[r²SCAN+rVV10] hydrogenated amorphous silicon carbonitride (SiCN:H) with 39% H (modelled as Si36N22C28H54), reaction Si-H + CH3OH → Si-OCH3 + H2 of one molecule with one Si-H bond, at one 1.49 Å bond picked as typical, with the attacked Si bonded to 2 H and 2 C, and the leaving H to 1 Si (remark: this method missed its lab check on reaction energies; the glass is a bond-switching model): Gibbs free energy of reaction at 25 °C with the byproduct released to the gas phase and each gas at 1 bar = -0.96 eV, Gibbs free energy of reaction at 400 °C with the byproduct released to the gas phase and each gas at 1 bar = -0.77 eV, Gibbs free energy of reaction at 900 °C with the byproduct released to the gas phase and each gas at 1 bar = -0.57 eV